CoAl (space group P213) | EAM (force field) | C11 79.99 GPa | C12 97.85 GPa | C44 -8.15 GPa
SrYO2I (space group I4mm) | r2SCAN meta-GGA | C11 115.0 GPa | C12 30.39 GPa | C13 17.53 GPa | C33 53.19 GPa | C44 -11.59 GPa
hexagonal LiNaO₂ (space group P6̄m2, #187) | MACE-MPA-0+D3(BJ) (machine-learned potential) | C11 77.31 GPa | C12 85.42 GPa | C13 -12.26 GPa | C33 154.7 GPa | C44 -1.80 GPa | mixing energy relative to LiO and NaO in the P6̄m2 structure 177.8 meV atom⁻¹
trigonal AlW₂ (space group P3̄m1, #164) | SevenNet-l3i5 (machine-learned potential) | C11 314.8 GPa | C12 167.0 GPa | C13 154.8 GPa | C33 351.3 GPa | C44 35.28 GPa
trigonal AgF₆FrSn (space group P312, #149) | PET-MAD-S 1.6+D3(BJ) (machine-learned potential) | C11 39.36 GPa | C12 39.05 GPa | C13 22.58 GPa | C33 27.34 GPa | C44 9.79 GPa
Ti4VPd3 (space group P4/mmm) | PET-OMat-S (machine-learned potential) | C11 139.5 GPa | C12 139.7 GPa | C13 143.1 GPa | C33 161.2 GPa | C44 65.35 GPa
trigonal AgInZn (space group P3m1, #156) | PET-MAD-S 1.6 (machine-learned potential) | C11 65.57 GPa | C12 59.80 GPa | C13 52.10 GPa | C33 115.0 GPa | C44 19.87 GPa
rhombohedral AgAl₂Cu₄Ni (space group R3m, #160) | SevenNet-0 (machine-learned potential) | C11 192.6 GPa | C12 117.7 GPa | C13 100.1 GPa | C33 196.6 GPa | C44 12.96 GPa
tetragonal MoNb₇ (space group I4/mmm, #139) | MACE-MPA-0 (machine-learned potential) | C11 206.0 GPa | C12 217.1 GPa | C13 126.2 GPa | C33 286.4 GPa | C44 -7.52 GPa
rhombohedral MgN₂V (space group R3̄m, #166) | SevenNet-0 (machine-learned potential) | C11 193.2 GPa | C12 129.9 GPa | C13 129.6 GPa | C33 293.9 GPa | C44 -14.75 GPa
trigonal CTaTi (space group P3m1, #156) | GGA-PBEsol (remark: doubtful: the cell is unstable against strain in DFT) | C11 423.9 GPa | C12 104.4 GPa | C13 92.18 GPa | C33 391.3 GPa | C44 -62.75 GPa
cubic PtZn₂Zr (space group F4̄3m, #216) | SevenNet-l3i5 (machine-learned potential) | C11 105.5 GPa | C12 113.4 GPa | C44 -74.53 GPa
Sc2CuGa2 (space group P4/mbm) | PET-OMat-S (machine-learned potential) | C11 88.52 GPa | C12 101.8 GPa | C13 53.50 GPa | C33 143.4 GPa | C44 63.37 GPa
rhombohedral CuK₄RbSb₂ (space group R3̄m, #166) | SevenNet-l3i5 (machine-learned potential) | C11 23.05 GPa | C12 8.69 GPa | C13 2.45 GPa | C33 22.92 GPa | C44 -36.96 GPa
tetragonal CaSn₂Zn₂ (space group I4/mmm, #139) | PET-OMAD-S (machine-learned potential) | C11 62.24 GPa | C12 61.98 GPa | C13 37.66 GPa | C33 95.51 GPa | C44 17.41 GPa
rhombohedral AuMg₄Pd₃ (space group R3̄m, #166) | EAM (force field) | C11 164.0 GPa | C12 76.60 GPa | C13 50.66 GPa | C33 190.6 GPa | C44 18.88 GPa
Fe4Pd5 (space group I4/mmm) | r2SCAN meta-GGA (remark: doubtful: the cell is unstable against strain in DFT) | C11 180.7 GPa | C12 218.5 GPa | C13 151.1 GPa | C33 200.3 GPa | C44 -30.04 GPa
cubic Au₂GaZr (space group Fm3̄m, #225) | PET-MAD-S 1.6 (machine-learned potential) | C11 113.4 GPa | C12 123.5 GPa | C44 6.21 GPa
rhombohedral F₆ReZn (space group R3̄, #148) | SevenNet-l3i5 (machine-learned potential) | C11 22.05 GPa | C12 8.18 GPa | C13 15.31 GPa | C33 54.47 GPa | C44 4.86 GPa
rhombohedral O₆SbSr₂Y (space group R3̄, #148) | GGA-PBEsol (remark: doubtful: the cell is unstable against strain in DFT) | C11 230.8 GPa | C12 126.2 GPa | C13 86.40 GPa | C33 213.5 GPa | C44 -11.57 GPa
rhombohedral C₃Nb₂Ta₂ (space group R3̄m, #166) | PET-OMAD-S (machine-learned potential) (remark: doubtful: the cell is unstable against strain in DFT) | C11 403.6 GPa | C12 156.6 GPa | C13 166.8 GPa | C33 374.2 GPa | C44 -78.89 GPa
tetragonal As₂Mg₂Pt₅ (space group P4/mmm, #123) | GGA-PBEsol (remark: doubtful: the cell is unstable against strain in DFT) | C11 209.8 GPa | C12 86.85 GPa | C13 150.6 GPa | C33 216.9 GPa | C44 -18.97 GPa
trigonal C₂CrMo₃N₂ (space group P3m1, #156) | SevenNet-l3i5 (machine-learned potential) | C11 493.1 GPa | C12 321.7 GPa | C13 217.8 GPa | C33 789.4 GPa | C44 -365.9 GPa
tetragonal Al₅CoTaTi₃ (space group P4mm, #99) | EAM (force field) (remark: doubtful: it relaxed to a cell whose proportions differ from the given one's by over 8%) | C11 179.0 GPa | C12 39.78 GPa | C13 66.01 GPa | C33 91.30 GPa | C44 32.85 GPa
tetragonal Ca₄FeO₅ (space group I4/m, #87) | MACE-MPA-0 (machine-learned potential) | C11 137.5 GPa | C12 138.1 GPa | C13 65.57 GPa | C33 199.1 GPa | C44 67.80 GPa
tetragonal Pd₈Si (space group I4/mmm, #139) | PET-MAD-S 1.6 (machine-learned potential) | C11 247.5 GPa | C12 109.5 GPa | C13 157.1 GPa | C33 180.6 GPa | C44 53.84 GPa
tetragonal LuNbO₄ (space group I4₁/amd, #141) | MACE-MPA-0 (machine-learned potential) | C11 229.6 GPa | C12 105.0 GPa | C13 81.12 GPa | C33 223.5 GPa | C44 -85.80 GPa | maximum phonon frequency at Γ (simulation cell) 884.5 1/cm
tetragonal O₂Zr | r2SCAN meta-GGA | C11 378.6 GPa | C12 227.8 GPa | C13 64.41 GPa | C33 302.8 GPa | C44 29.71 GPa
tetragonal BaPRu (space group P4/nmm, #129) | PET-OMat-S (machine-learned potential) | C11 124.2 GPa | C12 35.80 GPa | C13 0.59 GPa | C33 1.26 GPa | C44 0.07 GPa
rhombohedral Hf₂Rh₄ScZn (space group R3̄m, #166) | GGA-PBEsol (remark: doubtful: the cell is unstable against strain in DFT) | C11 258.5 GPa | C12 173.2 GPa | C13 136.1 GPa | C33 288.5 GPa | C44 12.13 GPa
WCo2Ni (space group I4/mmm) | EAM (force field) (remark: doubtful: it relaxed to a cell whose proportions differ from the given one's by over 8%) | C11 171.2 GPa | C12 285.8 GPa | C13 178.0 GPa | C33 264.6 GPa | C44 95.38 GPa
Na2MgSnSe4 (space group I-4) | PET-OMAD-S (machine-learned potential) | C11 55.74 GPa | C12 20.28 GPa | C13 21.15 GPa | C33 16.50 GPa | C44 12.28 GPa